First-principles data

CuSrF6 (R-3m); r2SCAN meta-GGA; unscreened Drude plasma energy: 1.70 eV; smallest eigenvalue of the unscreened plasma frequency tensor: 1.42 eV; lowest plasmon energy: 1.07 eV; optical transparency window width ΔE above the plasmon: 0.13 eV; solar absorptance at zero transmittance: 80 %; T_vis of a 10 nm film: 75 %
AuPd2Ti (Pmmn); r2SCAN meta-GGA; unscreened Drude plasma energy: 4.03 eV; smallest eigenvalue of the unscreened plasma frequency tensor: 3.12 eV; solar absorptance at zero transmittance: 43 %; T_vis of a 10 nm film: 18 %; width of the hyperbolic region: 0.00 eV; average interband contribution to Im(ε) in the 800–2500 nm range: 25
BaAu3Sn (I4mm); r2SCAN meta-GGA; unscreened Drude plasma energy: 3.71 eV; smallest eigenvalue of the unscreened plasma frequency tensor: 3.41 eV; lowest plasmon energy: 9.64 eV; −Re(ε)/Im(ε) at a wavelength of 633 nm: 0.55; solar absorptance at zero transmittance: 39 %; T_vis of a 10 nm film: 29 %
Sc2GaTe (Cmcm); r2SCAN meta-GGA; unscreened Drude plasma energy: 2.59 eV; smallest eigenvalue of the unscreened plasma frequency tensor: 1.73 eV; lowest plasmon energy: 15.65 eV; solar absorptance at zero transmittance: 56 %; T_vis of a 10 nm film: 42 %; width of the hyperbolic region: 0.00 eV
Zn7Zr (P4/mmm); r2SCAN meta-GGA; unscreened Drude plasma energy: 5.64 eV; smallest eigenvalue of the unscreened plasma frequency tensor: 4.74 eV; lowest plasmon energy: 13.93 eV; −Re(ε)/Im(ε) at a wavelength of 633 nm: 0.07; solar absorptance at zero transmittance: 37 %; T_vis of a 10 nm film: 13 %
Al2Ni7Y3 (R-3m); r2SCAN meta-GGA; unscreened Drude plasma energy: 3.54 eV; smallest eigenvalue of the unscreened plasma frequency tensor: 2.74 eV; lowest plasmon energy: 13.65 eV; −Re(ε)/Im(ε) at a wavelength of 633 nm: 0.54; solar absorptance at zero transmittance: 38 %; T_vis of a 10 nm film: 30 %
Sn3SeS3 (Cmcm); r2SCAN+rVV10; unscreened Drude plasma energy: 3.25 eV; smallest eigenvalue of the unscreened plasma frequency tensor: 2.45 eV; lowest plasmon energy: 16.79 eV; solar absorptance at zero transmittance: 58 %; T_vis of a 10 nm film: 32 %; width of the hyperbolic region: 0.00 eV
CuHf3Si3 (C2/m); r2SCAN meta-GGA; unscreened Drude plasma energy: 3.10 eV; smallest eigenvalue of the unscreened plasma frequency tensor: 2.81 eV; lowest plasmon energy: 18.73 eV; solar absorptance at zero transmittance: 47 %; T_vis of a 10 nm film: 24 %; width of the hyperbolic region: 0.00 eV
BiCaSrF2 (I4mm); r2SCAN meta-GGA; unscreened Drude plasma energy: 4.61 eV; smallest eigenvalue of the unscreened plasma frequency tensor: 0.06 eV; lowest plasmon energy: 2.61 eV; optical transparency window width ΔE above the plasmon: 0.92 eV; −Re(ε)/Im(ε) at a wavelength of 633 nm: 2.7; solar absorptance at zero transmittance: 42 %
ZnAu6Cu5 (P2/m); r2SCAN meta-GGA; unscreened Drude plasma energy: 8.55 eV; smallest eigenvalue of the unscreened plasma frequency tensor: 8.20 eV; −Re(ε)/Im(ε) at a wavelength of 633 nm: 2.0; solar absorptance at zero transmittance: 20 %; T_vis of a 10 nm film: 46 %; width of the hyperbolic region: 0.00 eV
Cu3LaSi (I4mm); r2SCAN meta-GGA; unscreened Drude plasma energy: 4.55 eV; smallest eigenvalue of the unscreened plasma frequency tensor: 4.39 eV; lowest plasmon energy: 13.51 eV; −Re(ε)/Im(ε) at a wavelength of 633 nm: 0.50; solar absorptance at zero transmittance: 40 %; T_vis of a 10 nm film: 31 %
La3Ir2 (R-3); r2SCAN meta-GGA; unscreened Drude plasma energy: 2.09 eV; lowest plasmon energy: 11.54 eV; solar absorptance at zero transmittance: 43 %; T_vis of a 10 nm film: 20 %; width of the hyperbolic region: 0.00 eV; average interband contribution to Im(ε) in the 800–2500 nm range: 39
InZn5Y6 (Immm); r2SCAN meta-GGA; unscreened Drude plasma energy: 3.31 eV; smallest eigenvalue of the unscreened plasma frequency tensor: 3.22 eV; lowest plasmon energy: 12.66 eV; solar absorptance at zero transmittance: 47 %; T_vis of a 10 nm film: 24 %; width of the hyperbolic region: 0.00 eV
In2Ag (Cmmm); r2SCAN meta-GGA; unscreened Drude plasma energy: 8.37 eV; smallest eigenvalue of the unscreened plasma frequency tensor: 7.56 eV; lowest plasmon energy: 11.05 eV; −Re(ε)/Im(ε) at a wavelength of 633 nm: 1.3; solar absorptance at zero transmittance: 17 %; T_vis of a 10 nm film: 17 %
Ta3W (Immm); r2SCAN meta-GGA; unscreened Drude plasma energy: 6.84 eV; smallest eigenvalue of the unscreened plasma frequency tensor: 5.70 eV; lowest plasmon energy: 23.28 eV; −Re(ε)/Im(ε) at a wavelength of 633 nm: 0.01; solar absorptance at zero transmittance: 36 %; T_vis of a 10 nm film: 27 %
Al14GaGe (Amm2); r2SCAN meta-GGA; unscreened Drude plasma energy: 9.32 eV; smallest eigenvalue of the unscreened plasma frequency tensor: 9.08 eV; lowest plasmon energy: 15.91 eV; −Re(ε)/Im(ε) at a wavelength of 633 nm: 2.7; solar absorptance at zero transmittance: 8 %; T_vis of a 10 nm film: 7 %
SnZr5P2 (I4/mcm); r2SCAN meta-GGA; unscreened Drude plasma energy: 2.37 eV; lowest plasmon energy: 17.66 eV; solar absorptance at zero transmittance: 46 %; T_vis of a 10 nm film: 30 %; width of the hyperbolic region: 0.00 eV; average interband contribution to Im(ε) in the 800–2500 nm range: 37
Sc4Pd2ZnGa (R-3m); r2SCAN meta-GGA; unscreened Drude plasma energy: 5.05 eV; lowest plasmon energy: 13.18 eV; solar absorptance at zero transmittance: 45 %; T_vis of a 10 nm film: 48 %; width of the hyperbolic region: 0.00 eV; average interband contribution to Im(ε) in the 800–2500 nm range: 11
Zn4Zr3Se (I4/mcm); r2SCAN meta-GGA; unscreened Drude plasma energy: 3.28 eV; smallest eigenvalue of the unscreened plasma frequency tensor: 2.98 eV; lowest plasmon energy: 15.57 eV; −Re(ε)/Im(ε) at a wavelength of 633 nm: 0.06; solar absorptance at zero transmittance: 42 %; T_vis of a 10 nm film: 23 %
Sn2Ba (Fd-3m); r2SCAN meta-GGA; unscreened Drude plasma energy: 4.43 eV; lowest plasmon energy: 11.27 eV; −Re(ε)/Im(ε) at a wavelength of 633 nm: 0.93; solar absorptance at zero transmittance: 27 %; T_vis of a 10 nm film: 37 %; average interband contribution to Im(ε) in the 800–2500 nm range: 35
LiMgPdSn-type CoFeMnGe; r2SCAN meta-GGA; unscreened Drude plasma energy: 6.00 eV; lowest plasmon energy: 20.58 eV; solar absorptance at zero transmittance: 42 %; T_vis of a 10 nm film: 23 %; average interband contribution to Im(ε) in the 800–2500 nm range: 14
SnNiSb (Pmn21); r2SCAN meta-GGA; unscreened Drude plasma energy: 5.08 eV; smallest eigenvalue of the unscreened plasma frequency tensor: 3.32 eV; lowest plasmon energy: 15.77 eV; −Re(ε)/Im(ε) at a wavelength of 633 nm: 0.07; solar absorptance at zero transmittance: 37 %; T_vis of a 10 nm film: 13 %
Sn2CuRhLa (P4/nmm); r2SCAN meta-GGA; unscreened Drude plasma energy: 4.64 eV; smallest eigenvalue of the unscreened plasma frequency tensor: 3.58 eV; lowest plasmon energy: 13.23 eV; −Re(ε)/Im(ε) at a wavelength of 633 nm: 0.16; solar absorptance at zero transmittance: 42 %; T_vis of a 10 nm film: 36 %
AlRu5Ta2B2 (P4/mbm); r2SCAN meta-GGA; unscreened Drude plasma energy: 3.43 eV; smallest eigenvalue of the unscreened plasma frequency tensor: 1.95 eV; lowest plasmon energy: 9.79 eV; solar absorptance at zero transmittance: 49 %; T_vis of a 10 nm film: 18 %; width of the hyperbolic region: 0.00 eV
Nb2Mo4Si5 (Ibam); r2SCAN meta-GGA; unscreened Drude plasma energy: 2.75 eV; smallest eigenvalue of the unscreened plasma frequency tensor: 1.86 eV; lowest plasmon energy: 21.42 eV; solar absorptance at zero transmittance: 43 %; T_vis of a 10 nm film: 22 %; width of the hyperbolic region: 0.00 eV
Ir2LaGeP (P4/nmm); r2SCAN meta-GGA; unscreened Drude plasma energy: 3.80 eV; smallest eigenvalue of the unscreened plasma frequency tensor: 2.66 eV; lowest plasmon energy: 16.63 eV; solar absorptance at zero transmittance: 49 %; T_vis of a 10 nm film: 35 %; width of the hyperbolic region: 0.00 eV
Ti7Al6 (R-3m); r2SCAN meta-GGA; unscreened Drude plasma energy: 2.09 eV; smallest eigenvalue of the unscreened plasma frequency tensor: 1.68 eV; lowest plasmon energy: 16.63 eV; −Re(ε)/Im(ε) at a wavelength of 633 nm: 0.19; solar absorptance at zero transmittance: 41 %; T_vis of a 10 nm film: 23 %
Ca3Ni4Cu2 (C2/m); r2SCAN meta-GGA; unscreened Drude plasma energy: 3.49 eV; smallest eigenvalue of the unscreened plasma frequency tensor: 2.99 eV; lowest plasmon energy: 7.83 eV; −Re(ε)/Im(ε) at a wavelength of 633 nm: 0.35; solar absorptance at zero transmittance: 42 %; T_vis of a 10 nm film: 34 %
GaPdNiMg (F-43m); r2SCAN meta-GGA; unscreened Drude plasma energy: 7.09 eV; lowest plasmon energy: 15.28 eV; −Re(ε)/Im(ε) at a wavelength of 633 nm: 0.37; solar absorptance at zero transmittance: 34 %; T_vis of a 10 nm film: 38 %; average interband contribution to Im(ε) in the 800–2500 nm range: 7.0
Sn3Zn5Sr2 (Ibam); r2SCAN meta-GGA; unscreened Drude plasma energy: 3.69 eV; smallest eigenvalue of the unscreened plasma frequency tensor: 2.77 eV; lowest plasmon energy: 11.88 eV; solar absorptance at zero transmittance: 42 %; T_vis of a 10 nm film: 17 %; width of the hyperbolic region: 0.00 eV
IrFe4Hf (F-43m); r2SCAN meta-GGA; unscreened Drude plasma energy: 3.43 eV; lowest plasmon energy: 10.26 eV; −Re(ε)/Im(ε) at a wavelength of 633 nm: 0.17; solar absorptance at zero transmittance: 39 %; T_vis of a 10 nm film: 18 %; average interband contribution to Im(ε) in the 800–2500 nm range: 45
AgCu4Pd15 (P4/mmm); r2SCAN meta-GGA; unscreened Drude plasma energy: 6.28 eV; smallest eigenvalue of the unscreened plasma frequency tensor: 6.07 eV; lowest plasmon energy: 7.56 eV; −Re(ε)/Im(ε) at a wavelength of 633 nm: 0.70; solar absorptance at zero transmittance: 27 %; T_vis of a 10 nm film: 24 %